Computed values

Formula	Symmetry	Case	experiment	Method	Remark	Formation energy [eV/atom]
Pb8Bi4I3Br	R-3m, rhombohedral	-	-	HSE06	doubtful: it includes the strain energy of another functional's geometry	-0.3
Sc10Ga3As3	P-62m, hexagonal	-	-	LAK	doubtful: it includes the strain energy of another functional's geometry	-0.9
RuAl2	I4/mmm	-	-	vdW-DF3-opt2	-	-0.6
WNi3Ru	Cm	-	-	PBEsol	-	0.0
CsAsH2	Cm, monoclinic	-	-	PBEsol	-	-0.2
Co3Ga2SnGe	C2/c, monoclinic	-	-	PET-OMat-S (machine-learned potential)	-	-0.1
Rb2CdZn2S4	C2/m, monoclinic	-	-	LDA	doubtful: it includes the strain energy of another functional's geometry	-1.0
Ru6CuRhAl16	C2/m, monoclinic	-	-	MS-PBEl	doubtful: it includes the strain energy of another functional's geometry	-0.7
Zr3S2Se3Te	Cm, monoclinic	-	-	r2SCAN+D3(BJ)	-	-1.6
TiMoCo6Al4	I4/mmm, tetragonal	-	-	PET-OMat-S (machine-learned potential)	-	-0.4
Hf4AlP	P4/mcc, tetragonal	-	-	PBEsol	-	-0.7
Zr2VCo2Cu	C2/m, monoclinic	-	-	r2SCAN	-	-0.1
Mo12SnPb3	Fm-3, cubic	-	-	PBEsol	-	0.3
ordered In0.5Ga0.5S	C2/c, monoclinic	-	-	PBEsol	-	-0.5
Nb3Mo3Pt2	R32	-	-	GAM	doubtful: it includes the strain energy of another functional's geometry	-0.2
CuGaAl	P4/nmm, tetragonal	-	-	LDA	doubtful: it includes the strain energy of another functional's geometry	-0.2
NbRh5	Cmmm, orthorhombic	-	-	PBEsol	-	-0.3
CsHO	Pnma, orthorhombic	-	CsHO (Cmcm): formation enthalpy -1.441 eV/atom (298 K)	PBEsol	-	-1.4
Sc3Hf3MnSe2	P-62m, hexagonal	-	-	rVV10	-	-0.6
Na5H4F	C2/m	-	-	optB88-vdW	doubtful: it includes the strain energy of another functional's geometry	-0.9
Mn6FeCo5	Immm	-	-	r2SCAN	doubtful: the cell isn't fully relaxed	-0.1
Cs3KLi2Sb2	Pm, monoclinic	-	-	r2SCAN	-	-0.6
BaVN3	Cmcm, orthorhombic	-	-	PET-OMat-S (machine-learned potential)	-	-0.9
MoWSe6	Amm2	-	-	BEEF-vdW	-	0.0
ScPdSi	Pnma, orthorhombic	-	-	r2SCAN+SOC	-	-1.0
La4Y4BiSb3	I4mm, tetragonal	-	-	SevenNet-l3i5 (machine-learned potential)	-	-0.9
La2H4BrCl	P2/m	-	-	vdW-DF-cx	doubtful: it includes the strain energy of another functional's geometry	-1.3
Ru4Ni	Immm, orthorhombic	-	-	optB86b-vdW	doubtful: it includes the strain energy of another functional's geometry	0.1
CdMn2Br6	P-31m, trigonal	2D sheet, 1L nanosheet	-	rVV10	-	-1.0
CuIn5	I4/mcm, tetragonal	-	-	HSE06	doubtful: it includes the strain energy of another functional's geometry	0.0
Hf3Sc3Ru4Ni2	I4/mmm, tetragonal	-	-	PBEsol	-	-0.6
Ca4In2O	I4_1/amd, tetragonal	-	-	r2SCAN	-	-1.3